Computed values

Formula	Case	Method	Remark	Result
originally adsorbate-free Si(111) in the (2×2) adatom/rest-atom reconstruction, with 7.8 Cl nm⁻² added by adsorption	reaction 1/2 Cl2(g) → Cl(surface), 1.53 nm² surface cell	HSE06//r²SCAN+rVV10	r2SCAN+rVV10 missed its lab check on metals; a rebuilt layer, which a real surface needn't reach	average reaction energy from zero to this coverage -2.54 eV; average ΔE of reaction over the coverage range from 5.2 per nm² to the present coverage -2.44 eV
previously adsorbate-free (110) face of rutile-structure GeO2 loaded with 3.7 HF per square nanometer	reaction HF(g) → HF(surface, split or whole), 1.07 nm² surface cell	HSE06//r²SCAN+rVV10	not checked against measurements; sensitive to the slab's thickness	average reaction energy from zero to this coverage -1.46 eV; average ΔE of reaction over the coverage range from 2.8 per nm² to the present coverage -1.09 eV
initially bare monoclinic WO3(001), after adsorbing 3.7 HF per nm²	reaction HF(g) → HF(surface, split or whole), 1.08 nm² cell	RPBE//r²SCAN+rVV10	not checked against measurements	average reaction energy from zero to this coverage -0.18 eV; average ΔE of reaction over the coverage range from 2.8 per nm² to the present coverage -0.24 eV
W(110) with 21.2 × 10¹⁴ F atoms/cm² adsorbed onto its 0.5 ML (2×1) phase of threefold-hollow O	reaction F(g) → F(surface), 1.13 nm² surface cell	rev-vdW-DF2//r²SCAN+rVV10	r2SCAN+rVV10 missed its lab check; a rebuilt layer, which a real surface needn't reach	average reaction energy from zero to this coverage -4.43 eV
O adsorbed on clean Ta(110), coverage 13.0 nm⁻²	reaction O(g) → O(surface), 0.92 nm² surface cell	r²SCAN+rVV10	this method missed its lab check	average reaction energy from zero to this coverage -7.81 eV
0.9 O/nm² adsorbed on the initially bare 4H-SiC (11-20) surface	reaction 1/2 O2(g) → O(surface), 1.07 nm² surface cell	RPBE//r²SCAN+rVV10	r2SCAN+rVV10 missed its lab check on metals; a rebuilt layer, which a real surface needn't reach; this coverage is unstable against its neighbours, or a lower structure was missed	average reaction energy from zero to this coverage -2.53 eV
surface formed by adsorbing 3.5 S per nm² on clean NiSi(010) (Miller indices in the Pnma cell whose shortest axis is b)	reaction H2S(g) → S(surface) + H2(g), 1.13 nm² surface cell	RPBE//r²SCAN+rVV10	not checked against measurements; a rebuilt layer, which a real surface needn't reach; the starting surface has a lower form	average reaction energy from zero to this coverage -1.37 eV
F adsorbed on clean Ag(100), coverage 0.8 nm⁻²	reaction 1/2 F2(g) → F(surface), 1.33 nm² surface cell	rev-vdW-DF2//r²SCAN+rVV10	r2SCAN+rVV10 missed its lab check	average reaction energy from zero to this coverage -2.66 eV
diamond(100)-(2×1), with one H on each dimer atom, after replacing 1.0 H per nm² by Br	reaction H(surface) + 1/2 Br2(g) → Br(surface) + 1/2 H2(g), 1.01 nm² cell	RPBE//r²SCAN+rVV10	r2SCAN+rVV10 missed its lab check on metals	average reaction energy from zero to this coverage 0.44 eV
O adsorbed on clean Au(111), coverage 13.7 nm⁻²	reaction O(g) → O(surface), 0.87 nm² surface cell	r²SCAN+rVV10	this method missed its lab check; a rebuilt layer, which a real surface needn't reach	average reaction energy from zero to this coverage -2.97 eV
initially bare Ge(100), with buckled dimers (p(2×2)), after adsorbing 1.6 S per nm²	reaction H2S(g) → S(surface) + H2(g), 1.28 nm² cell	rev-vdW-DF2//r²SCAN+rVV10	r2SCAN+rVV10 missed its lab check on metals; a rebuilt layer, which a real surface needn't reach	average reaction energy from zero to this coverage -0.97 eV
hydroxylated monoclinic ZrO2(001), with 7.5 bridging OH per nm², after replacing 3.7 OH per nm² by Br	reaction OH(surface) + 1/2 Br2(g) → Br(surface) + 1/2 O2(g) + 1/2 H2(g), 1.07 nm² cell	RPBE//r²SCAN+rVV10	not checked against measurements	average reaction energy from zero to this coverage 1.89 eV